r2SCAN+rVV10 predicts that tantalum substituting for germanium (Ta(Ge)) in triclinic ordered GeSe0.25S0.75 [P-1] (ordered-alloy cell, site 2i, S coordination number 3, mean interatomic distance to these S atoms 2.44 Å) (remark: the spin is unsure) has a Ta local moment for q = -2 (PAW sphere) of 0.53 μB.